First-principles data

Crystal & Space group & Theory & Result \\
\hline
sodium gadolinium bromide (Na3GdBr6) & P2_1/c & r2SCAN+rVV10 & calculated minimum vertical gap between the valence and conduction bands 3.56 eV \\
trigonal ordered Ba$_{1.5}$Ca$_{0.5}$GeO$_3$ & P-3m1, #164 & r²SCAN & calculated minimum vertical gap between the valence and conduction bands 2.60 eV \\
triclinic ordered Na$_{0.5}$Li$_{0.5}$BNH$_5$ & P-1, #2 & r²SCAN & calculated minimum vertical gap between the valence and conduction bands 4.77 eV \\
Sr7CaPt2O12 & R32 & r²SCAN & calculated minimum vertical gap between the valence and conduction bands 2.74 eV; calculated fundamental gap including spin–orbit effects 2.71 eV \\
trigonal Ba$_3$ZrTi$_2$O$_9$ & P-3m1, #164 & r²SCAN & calculated minimum vertical gap between the valence and conduction bands 2.71 eV \\
monoclinic Ag$_2$SiS$_3$ & Cc, #9 & r²SCAN & calculated minimum vertical gap between the valence and conduction bands 1.89 eV \\
cubic AgSbF$_6$ & Ia-3, #206 & r²SCAN & calculated minimum vertical gap between the valence and conduction bands 2.26 eV; calculated fundamental gap including spin–orbit effects 2.11 eV \\
Cu2ZnSiTe2Se2 & Fmm2 & r²SCAN & calculated minimum vertical gap between the valence and conduction bands 0.45 eV; calculated fundamental gap including spin–orbit effects 0.30 eV \\
orthorhombic SrAg$_2$SiSe$_4$ & I222, #23 & r2SCAN+rVV10 & calculated minimum vertical gap between the valence and conduction bands 0.86 eV \\
cubic spinel ZnIn$_2$O$_4$ & - & r²SCAN & calculated minimum vertical gap between the valence and conduction bands 1.94 eV \\
orthorhombic LaCrOS$_2$ & Pnma, #62 & r²SCAN & calculated minimum vertical gap between the valence and conduction bands 1.62 eV \\
monoclinic ordered CuGaTe$_{1.5}$Se$_{0.5}$ & C2, #5 & r2SCAN+rVV10 & calculated minimum vertical gap between the valence and conduction bands 0.69 eV; calculated fundamental gap including spin–orbit effects 0.56 eV \\
Ag2ZnSnTeS3 & Cm & r2SCAN+rVV10 & calculated minimum vertical gap between the valence and conduction bands 0.33 eV; calculated fundamental gap including spin–orbit effects 0.32 eV \\
CN & Pnnm & r²SCAN & calculated minimum vertical gap between the valence and conduction bands 4.97 eV \\
monoclinic ordered CuGaTe$_{0.5}$S$_{1.5}$ & C2, #5 & r²SCAN & calculated minimum vertical gap between the valence and conduction bands 0.98 eV; calculated fundamental gap including spin–orbit effects 0.96 eV \\
cubic Mg$_4$P$_6$ON$_{12}$ & I-43m, #217 & r²SCAN & calculated minimum vertical gap between the valence and conduction bands 4.64 eV \\